formula  method  remark  ideal work of separation (W_sep) [J m⁻²]
tetragonal Nb3Si2(100) on a tetragonal BaWO4(112) substrate  r²SCAN+rVV10  this method failed a lab check: work of separation  1.54